First-principles data

When In at the Mg position (In_{Mg}) in Mg2Pd8Zn [Cmmm] (site fraction 1/6) is calculated with r2SCAN meta-GGA, the N(E) within ~0.4 eV of EF is 0.682 states/eV per atom.

When a (0 1 0)-oriented surface of Mg5Sn2 [Ibam] (14.1 Å slab) is calculated with BLYP (remark: doubtful: it includes the strain energy of another functional's geometry), the surface energy γ is 0.23 J m-2.

When a (100) film of Sc5SiSe4 (about 9 Å thick ({310} on the underlying cubic axes), with S for the outermost Se) is calculated with SG4, the E_vac − EF is 2.95 eV.

We ran PET-OMat-S (machine-learned potential) on Pd5Pt7Al4 [Amm2] and found that its formation enthalpy is -0.69 eV/atom.

We ran DFT (PBEsol) on the (11-20) surface of CaTiSb2 [R3m] (4.0 Å film) and found that its ionization energy is 4.36 eV.

When a (1 1 0)-oriented surface of Ta3Mo8 [C2/m] (8.3 Å slab) is calculated with PET-MAD-S 1.6 (machine-learned potential), the surface energy γ is 3.29 J m-2.

We ran r2SCAN meta-GGA on a (1 0 0)-oriented surface of Mn3Ga2Al2 [C2/m] (12.1 Å slab) and found that its average nearest-neighbor distance ⟨dNN⟩ is 2.607 Å, its separation of the film's two opposite outermost atomic planes is 11.49 Å and its separation of the closest pair of atoms is 2.551 Å.

When Sc at the Hf position (Sc_{Hf}) in CaHf2Ir2 [I4/mmm] (site fraction 1/10) is calculated with BEEF-vdW (remark: doubtful: it includes the strain energy of another functional's geometry), the ΔE_sub is -0.02 eV.

When a (0 0 1)-oriented surface of CaIrInGa2Al [Pmma] (14.2 Å slab) is calculated with DFT (PBEsol), the calculated band gap is 0.00 eV.

We ran r2SCAN+SOC on a (0 1 0)-oriented surface of V4Rh [C2/m] (6.2 Å slab) and found that its calculated band gap is 0.00 eV.

We ran r2SCAN meta-GGA on a neutral Au vacancy (next to 3 Au, 3 In and 6 Pd) in Pd4Au3In2 [C2/m] (36-atom cell, from the pure elements) and found that its E_form is 0.86 eV.

When neutral S on the Cl site (S_{Cl}) in AlSCl [P2_1/m] (periodic cell with 48 atoms) is calculated with rVV10, the calculated widest gap in the density of states around EF is 2.382 eV and the calculated HOMO-LUMO energy gap ΔEHL is 0.486 eV.

We ran BEEF-vdW on neutral C on the Si site (C_{Si}) (site 4 of 5) in Ge2Si5C [P3m1] (pure-element reservoirs, 32-atom supercell) (remark: doubtful: it includes the strain energy of another functional's geometry) and found that its E_form is 0.97 eV.

When a (11-20)-oriented surface of SrZnOTe [P6_3mc] (6.2 Å slab) is calculated with HSE06 hybrid DFT, the electron affinity (EA) is 2.08 eV.

We ran r2SCAN meta-GGA on Al at the Zn position (Al_{Zn}) in Mg3AuZn2 [P4/mmm] (site fraction 1/8) and found that its ΔE_sub is 0.24 eV.

When a neutral vacant N site (Va_{N}) (site 3 of 4) in Mg3GeSi4N8 [C2] (pure-element reservoirs, 32-atom supercell) is calculated with r2SCAN meta-GGA, the E_form is 4.31 eV.